According to r2SCAN + SOC, AgAlSeTe (Cc) has a undoped conductivity over relaxation time (900 K) of 0.00020 ×10¹⁸ per Ω m s.
At the DFT-r2SCAN level, LiO2Ta (P6_3/mmc) shows a rms displacement at 298 K (Li, c) of 0.100 Å, a rms displacement at 298 K (Li, perpendicular to c) of 0.117 Å, a rms displacement at 298 K (Ta, c) of 0.049 Å, a rms displacement at 298 K (Ta, perpendicular to c) of 0.041 Å, a rms displacement at 298 K (O, c) of 0.062 Å and a rms displacement at 298 K (O, perpendicular to c) of 0.062 Å.
According to DFT-r2SCAN, berthierite (FeSb2S4) (Pnma) has a highest phonon frequency of 352 cm-1 and a highest longitudinal phonon frequency at gamma of 352 cm-1.
At the DFT-r2SCAN level, rhombohedral Ni3Se2 shows a highest mode slope of 4.4 cm-1/GPa, a highest mode Gruneisen parameter of 1.88, a least Gruneisen parameter of modes from 50 cm-1 of 1.08 and a bulk modulus of 117 GPa.
According to DFT-r2SCAN, B2CoY (Pnma) (temperature: 300 K) has a median free path (heat carriers) of 91 nm, a median speed (heat carriers) of 3.7 km/s and a median lifetime (heat carriers) of 26 ps.
At the r2SCAN+rVV10 level, Ba2F2Se (I4/mmm) (temperature: 600 K) shows a frequency below which heat is carried (50%) of 57 cm-1 and a frequency below which heat is carried (90%) of 225 cm-1.
According to r2SCAN+rVV10, In2AlAsSe3 (Cm) (at 600 K) has a median speed (heat carriers along the best direction) of 1.4 km/s and a median lifetime (heat carriers along the best direction) of 9.0 ps.
According to DFT-r2SCAN, B2CaRh3 (P6/mmm) (temperature: 600 K) (remark: metallic, and in good metals electrons carry most of the heat; by r2SCAN, their part is 78 W/(m K) at 300 K; the lattice part leaves out scattering by electrons, so may be too high) has a lattice thermal conductivity (a) of 4.9 W/(m K), a lattice thermal conductivity (b) of 4.9 W/(m K) and a lattice thermal conductivity (c) of 13 W/(m K).
At the r2SCAN + SOC level, HfTiS6 (Pm) (remark: The undoped crystal's own electrons and holes change the coefficient by 10 μV/K or more up to 10¹⁹ per cm³ at 900 K, and the second set's often at heavier doping and lower temperature too. Those values hang on the gap, and on giving electrons and holes the same relaxation time. r2SCAN usually makes a gap too narrow. HSE06 gives these bands a gap of 1.46 eV) shows a undoped conductivity over relaxation time (600 K) of 0.0024 ×10¹⁸ per Ω m s and a undoped conductivity over relaxation time (900 K) of 0.066 ×10¹⁸ per Ω m s.
At the DFT-r2SCAN level, Ba5N6Ti2 (P-1) shows a nearest neighbours (Ti–N) of 1.88 Å and a nearest neighbours (Ba–N) of 2.61 Å.
At the DFT-r2SCAN level, MgO6Ta2 (Pmn2_1) shows a mean phonon frequency (Mg) of 281 cm-1, a mean phonon frequency (Ta) of 178 cm-1 and a mean phonon frequency (O) of 455 cm-1.
At the r2SCAN and HSE06 level, SrCaCuO3 (Imm2) (remark: signs depend on the cell's orientation) shows a piezoelectric strain coefficient (d15) of -5.1 pC/N, a piezoelectric strain coefficient (d24) of 4.3 pC/N, a piezoelectric strain coefficient (d31) of 1.3 pC/N, a piezoelectric strain coefficient (d32) of -0.6 pC/N and a piezoelectric strain coefficient (d33) of -1.3 pC/N.
At the HSE06 + SOC level, hole transport in AgGaSe4Zn2 (Pm) shows a Seebeck coefficient at 600 K (doping 1e+18 per cm³) of 523 μV/K, a Seebeck coefficient at 600 K (doping 1e+19 per cm³) of 366 μV/K, a Seebeck coefficient at 600 K (doping 1e+20 per cm³) of 187 μV/K and a Seebeck coefficient at 600 K (doping 1e+21 per cm³) of 63 μV/K.
At the DFT-r2SCAN level, the W 4f core level of D03 Ta3W (Fm-3m) (reference: tungsten, in space group 229) shows a binding energy from the Fermi level of 30.40 eV, a binding energy shift of -1.00 eV, an initial state part of the shift of -0.87 eV and a screening part of the shift of -0.13 eV.
At the r2SCAN+rVV10 level, CuCrP2S6 (P21/c) (at 600 K) shows a frequency below which heat is carried in 100 nm grains (50%) of 62 cm-1 and a frequency below which heat is carried in 100 nm grains (90%) of 125 cm-1.
At the DFT-r2SCAN level, Ca2CuO3 (Immm) shows a mean phonon frequency (Ca) of 226 cm-1, a mean phonon frequency (Cu) of 235 cm-1 and a mean phonon frequency (O) of 376 cm-1.
At the HSE06 + SOC level, Cu3PSe4 (I-42m) shows a undoped Seebeck coefficient (600 K) of -129 μV/K and a undoped Seebeck coefficient (900 K) of -46 μV/K.
At the r2SCAN+rVV10 and r2SCAN level, Al3AsSe3 (Cm) shows an elastic constant (C44) of 34.3 GPa, an elastic constant (C55) of 24.6 GPa, an elastic constant (C66) of 18.4 GPa, an elastic constant (C15) of -1.2 GPa, an elastic constant (C25) of 5.2 GPa and an elastic constant (C35) of -12.6 GPa.
At the DFT-r2SCAN level, Ga6La4O15 (Ima2) shows an elastic constant (C44) of 66.5 GPa, an elastic constant (C55) of 36.5 GPa and an elastic constant (C66) of 38.1 GPa.
According to r2SCAN+rVV10, Rb4La3CeSe8 (R-3m) (at 600 K) has a frequency below which heat is carried in 100 nm grains (50%) of 52 cm-1 and a frequency below which heat is carried in 100 nm grains (90%) of 103 cm-1.
According to DFT-r2SCAN, Pd3S4Y (Pm-3n) has a superconducting temperature at other mu star (0.10) of 3.3 K and a superconducting temperature at other mu star (0.16) of 1.5 K.
According to DFT-HSE06, AsInOSr (P6_3mc) has an electronic permittivity of 6.69, a refractive index of 2.59, a birefringence of 0.545, a reflectance below the gap of 0.196 and an electronic polarisability of 14.5 Å³ per formula unit.
According to DFT-r2SCAN, LuNiGe2 (Cmcm) has a plasma energy (a) of 5.3 eV, a plasma energy (b) of 3.7 eV and a plasma energy (c) of 5.2 eV.
According to r2SCAN+U, F5FeK2 (C2/m) has a formation energy of -2.9 eV/atom.